Calculated properties

wurtzite gallium nitride (P63mc), nearest-neighbor Sc_{Ga}–F_{i} pair, most stable geometry for each charge state by DD-r2SCAN (remark: not checked against measurements) → lowest eigenvalue of the elastic dipole tensor in charge state -1, with the Fermi level at the VBM (positive for lattice expansion) 17.1 eV, elastic dipole tensor, middle principal component, q = -1, EF at VBM, positive if the defect expands the lattice 17.6 eV, P_max(q = -1, EF = E_VBM), largest eigenvalue of the elastic dipole tensor (positive = expansion) 18.0 eV
amorphous In-Zn mixed oxide with a molar In-to-Zn ratio of 5:1, In atom (bonded to 5 O; 3.96 Å from the defect) at an O vacancy (charge +2; the missing O was bonded to 3 In; nearest metals In at 2.3 Å, In at 2.5 Å, In at 3.0 Å, In at 3.6 Å and In at 3.7 Å) by r²SCAN (remark: such values missed their lab check, which had only other elements; a learned potential made the glass; includes a lasting rearrangement of the glass) → ¹¹⁵In quadrupole coupling C_Q (eQV_zz/h) 168 MHz, EFG asymmetry parameter η 0.25